DFT results

According to hybrid DFT (HSE06), ordered Mg$_{0.25}$Zn$_{0.75}$S (space group #121) has a formation energy of -1.11 eV per atom. At the r²SCAN+rVV10, averaged at 300 K level, BaSn$_3$O$_4$ (space group #190) shows a mean hole mass of 1.14 mₑ. According to DFT (r2SCAN), YAuO$_3$ (space group #57) has a density of 8.29 g/cm³, an energy above competing phases of -28 meV/atom and a cohesive energy of 5.29 eV/atom. At the r²SCAN+rVV10 level, Sr$_3$Ga$_3$Al (space group #12) shows a net magnetic moment of 0.00 μB per atom. According to r²SCAN+rVV10, the (100) surface of Sc2GeTe4 (space group C2/m) has a surface energy of 0.24 J/m². At the DFT (r2SCAN) level, Sr$_3$ZnTa$_2$O$_9$ (space group #164) shows a shear modulus of 71 GPa and a Young's modulus of 187 GPa. According to a calculation of effective masses (r²SCAN on HSE06's structure, without spin-orbit coupling), defect chalcopyrite ZnGa2S4 (space group I-4) has a distance from the electrons' edge to the other spin's of 0.00 eV, an electrons' distance to the next band at their edge of 0.84 eV, a holes' least distance to the next band, among the states near their edge of 0.00 eV, a hole mass in the lightest direction of 1.05 mₑ, a hole mass in the heaviest direction of 1.09 mₑ and a distance from the holes' edge to the other spin's of 0.00 eV. According to hybrid DFT (HSE06), ZnGaON (space group Pmc21) has a calculated band gap of 1.79 eV. At the DFT (r2SCAN) level, La$_2$Pd$_6$Zn (space group #164) shows a formation energy of -0.80 eV per atom. According to DFT (r2SCAN), clinopyroxene MgGeO3 (space group C2/c) has a formation energy of -2.35 eV per atom. In experiments on MgGeO3 (phase not stated), the formation enthalpy is -1208.3 kJ/mol (298 K). According to DFT (r2SCAN), Gd$_3$As$_2$Te (space group #164) has a volume of 27.0 Å³ per atom. According to DFT (r2SCAN), Y$_7$Pt$_3$ (space group #186) has a formation energy of -0.89 eV per atom.